DFT results

Task: estimate the scalar-relativistic r²SCAN result for the calcium–osmium neutral-atom pair in isolation (lowest state found, repulsive part of V(R), classical collision of moving Ca with stationary Os, lab-frame projectile energy) (remark: not checked against measurements).
Answer: nuclear stopping cross section (at 121 eV) 141 eV Å², nuclear stopping cross section (at 363 eV) 274 eV Å², nuclear stopping cross section (at 1211 eV) 516 eV Å² and nuclear stopping cross section (at 3632 eV) 815 eV Å²

Q: What does scalar-relativistic r²SCAN give for the scandium–osmium neutral-atom pair in isolation (lowest state found, repulsive part of V(R), classical collision of moving Os with stationary Sc, lab-frame projectile energy) (remark: not checked against measurements)?
A: The nuclear stopping cross section (at 523 eV) is 639 eV Å², the nuclear stopping cross section (at 1569 eV) is 1270 eV Å², the nuclear stopping cross section (at 5231 eV) is 2420 eV Å² and the nuclear stopping cross section (at 15694 eV) is 3880 eV Å².

Q: What does scalar-relativistic r²SCAN give for the sodium–selenium neutral-atom pair in isolation (lowest state found, repulsive part of V(R), classical collision of moving Se with stationary Na, lab-frame projectile energy) (remark: not checked against measurements)?
A: The nuclear stopping cross section (at 444 eV) is 459 eV Å², the nuclear stopping cross section (at 1331 eV) is 810 eV Å², the nuclear stopping cross section (at 4435 eV) is 1330 eV Å² and the nuclear stopping cross section (at 13305 eV) is 1810 eV Å².

Q: What does scalar-relativistic r²SCAN give for an isolated pair of neutral C and Ru atoms (lowest electronic state found, classical scattering by the repulsive part of the potential, C striking Ru at rest, by laboratory energy) (remark: not checked against measurements)?
A: The nuclear stopping cross section (at 112 eV) is 48.8 eV Å², the nuclear stopping cross section (at 336 eV) is 91.0 eV Å², the nuclear stopping cross section (at 1119 eV) is 146 eV Å² and the nuclear stopping cross section (at 3357 eV) is 193 eV Å².

Q: What does scalar-relativistic r²SCAN give for an isolated pair of neutral Si and Sb atoms (lowest electronic state found, classical scattering by the repulsive part of the potential, Si striking Sb at rest, by laboratory energy) (remark: not checked against measurements; the basis may hold a barely bound electron too tightly)?
A: The nuclear stopping cross section (at 3692 eV) is 665 eV Å².

Task: estimate the scalar-relativistic r²SCAN result for the fluorine–cadmium neutral-atom pair in isolation (lowest state found, repulsive part of V(R), classical collision of moving F with stationary Cd, lab-frame projectile energy) (remark: not checked against measurements).
Answer: nuclear stopping cross section (at 117 eV) 90.0 eV Å², nuclear stopping cross section (at 351 eV) 159 eV Å², nuclear stopping cross section (at 1169 eV) 265 eV Å² and nuclear stopping cross section (at 3507 eV) 369 eV Å²

Q: What does scalar-relativistic r²SCAN give for the isolated neutral Ni–Ni diatomic system (lowest electronic state found, classical scattering by the repulsive part of the potential, Ni striking Ni at rest, by laboratory energy) (remark: not checked against measurements)?
A: The nuclear stopping cross section (at 200 eV) is 323 eV Å², the nuclear stopping cross section (at 600 eV) is 610 eV Å², the nuclear stopping cross section (at 2000 eV) is 1080 eV Å² and the nuclear stopping cross section (at 6000 eV) is 1720 eV Å².

Q: What does scalar-relativistic r²SCAN give for the niobium–iodine neutral-atom pair in isolation (lowest state found, repulsive part of V(R), classical collision of moving I with stationary Nb, lab-frame projectile energy) (remark: not checked against measurements)?
A: The nuclear stopping cross section (at 237 eV) is 662 eV Å², the nuclear stopping cross section (at 710 eV) is 1230 eV Å², the nuclear stopping cross section (at 2366 eV) is 2220 eV Å² and the nuclear stopping cross section (at 7098 eV) is 3580 eV Å².

Task: estimate the scalar-relativistic r²SCAN result for the technetium–thallium neutral-atom pair in isolation (lowest state found, repulsive part of V(R), classical collision of moving Tc with stationary Tl, lab-frame projectile energy) (remark: not checked against measurements).
Answer: nuclear stopping cross section (at 148 eV) 365 eV Å², nuclear stopping cross section (at 444 eV) 701 eV Å², nuclear stopping cross section (at 1479 eV) 1350 eV Å² and nuclear stopping cross section (at 4437 eV) 2270 eV Å²

Task: estimate the scalar-relativistic r²SCAN result for the carbon–iodine neutral-atom pair in isolation (lowest state found, repulsive part of V(R), classical collision of moving I with stationary C, lab-frame projectile energy) (remark: not checked against measurements).
Answer: nuclear stopping cross section (at 1157 eV) 563 eV Å², nuclear stopping cross section (at 3470 eV) 941 eV Å², nuclear stopping cross section (at 11566 eV) 1470 eV Å² and nuclear stopping cross section (at 34697 eV) 1890 eV Å²

Q: What does scalar-relativistic r²SCAN give for the chromium–bromine neutral-atom pair in isolation (lowest state found, repulsive part of V(R), classical collision of moving Br with stationary Cr, lab-frame projectile energy) (remark: not checked against measurements)?
A: The nuclear stopping cross section (at 254 eV) is 476 eV Å², the nuclear stopping cross section (at 761 eV) is 873 eV Å², the nuclear stopping cross section (at 2537 eV) is 1500 eV Å² and the nuclear stopping cross section (at 7610 eV) is 2230 eV Å².

Q: What does scalar-relativistic r²SCAN give for the indium–lead neutral-atom pair in isolation (lowest state found, repulsive part of V(R), classical collision of moving In with stationary Pb, lab-frame projectile energy) (remark: not checked against measurements)?
A: The nuclear stopping cross section (at 155 eV) is 419 eV Å², the nuclear stopping cross section (at 466 eV) is 836 eV Å², the nuclear stopping cross section (at 1554 eV) is 1610 eV Å² and the nuclear stopping cross section (at 4662 eV) is 2720 eV Å².

Q: What does scalar-relativistic r²SCAN give for an isolated pair of neutral S and Os atoms (lowest electronic state found, classical scattering by the repulsive part of the potential, S striking Os at rest, by laboratory energy) (remark: not checked against measurements)?
A: The nuclear stopping cross section (at 117 eV) is 114 eV Å², the nuclear stopping cross section (at 351 eV) is 218 eV Å², the nuclear stopping cross section (at 1169 eV) is 392 eV Å² and the nuclear stopping cross section (at 3506 eV) is 603 eV Å².

Q: What does scalar-relativistic r²SCAN give for the nitrogen–technetium neutral-atom pair in isolation (lowest state found, repulsive part of V(R), classical collision of moving N with stationary Tc, lab-frame projectile energy) (remark: not checked against measurements)?
A: The nuclear stopping cross section (at 114 eV) is 59.7 eV Å², the nuclear stopping cross section (at 343 eV) is 113 eV Å², the nuclear stopping cross section (at 1143 eV) is 186 eV Å² and the nuclear stopping cross section (at 3429 eV) is 249 eV Å².

Task: estimate the scalar-relativistic r²SCAN result for the krypton–palladium neutral-atom pair in isolation (lowest state found, repulsive part of V(R), classical collision of moving Kr with stationary Pd, lab-frame projectile energy) (remark: not checked against measurements).
Answer: nuclear stopping cross section (at 179 eV) 407 eV Å², nuclear stopping cross section (at 536 eV) 793 eV Å², nuclear stopping cross section (at 1787 eV) 1490 eV Å² and nuclear stopping cross section (at 5362 eV) 2330 eV Å²

Task: estimate the scalar-relativistic r²SCAN result for the argon–xenon neutral-atom pair in isolation (lowest state found, repulsive part of V(R), classical collision of moving Xe with stationary Ar, lab-frame projectile energy) (remark: this method missed its lab check on noble gases' repulsion below 80 eV).
Answer: nuclear stopping cross section (at 429 eV) 805 eV Å², nuclear stopping cross section (at 1286 eV) 1380 eV Å², nuclear stopping cross section (at 4287 eV) 2220 eV Å² and nuclear stopping cross section (at 12860 eV) 3210 eV Å²